DFT results

* TaWCoAl6 (space group P2): PET-OMat-S (machine-learned potential) min. optical phonon freq. at Γ (imag. as negative) -79.14 1/cm